DFT results

HSE06 predicts that antifluorite sodium telluride has a theoretical band gap of 2.88 eV.